compound	case	theory	remark	result
SiBr$_2$(CH$_3$)$_2$ on Mo(110)	-	detailed balance with unit sticking on r2SCAN+rVV10//rev-vdW-DF2	the same calculation in rev-vdW-DF2 missed its lab check on binding energies	log10 of the desorption rate constant in s⁻¹ (200 °C) 5.9; log10 of the desorption rate constant in s⁻¹ (300 °C) 7.7; log10 of the desorption rate constant in s⁻¹ (400 °C) 8.9
GaAs (F-43m) with Si on 1.56% of the As sites (3.4×10²⁰ cm⁻³)	periodic array of neutral dopants, at the undoped r2SCAN lattice, no spin-orbit coupling	LAK on r2SCAN geometries	not checked against measurements	dopant scattering potential for holes (rms matrix element times cell volume, between states 0.48 Å⁻¹ apart and 0.20 eV from the band edge) 55 eV Å³
amorphous InGaZnO4 of low density (4.75 g/cm³)	O atom (bonded to 2 In, 1 Ga and 1 Zn at 2.03 to 2.21 Å), defect-free, quenched sample 1	HSE06 on r2SCAN geometries	such values missed their lab check; a learned potential made the glass	quadrupole coupling C_Q of ¹⁷O -1.71 MHz
(101)-oriented α-cristobalite SiO$_2$ with a single-silanol surface concentration of 4.9 × 10¹⁴ cm⁻²	surface O atom (bonded to Si, and to Al of the adsorbate; 0.3 Å below the adsorbate-free surface's top heavy atom) beside the adsorbed product of the step O-AlMe2* + NH3 → O-AlMe(NH2)* + CH4 (earlier: AlMe3 monomer binds at O-H and loses Me as CH4), surface coverage 0.61 nm⁻²	PBEsol ΔSCF on r2SCAN+rVV10 geometries	its lab check passed, but had no case like this; the product may have lower forms	core-level O 1s binding energy (from the vacuum level of the adsorbate-free surface, calibrated to one measured line) 536.73 eV; core-level O 1s binding-energy shift (relative to the substrate's own line) -1.21 eV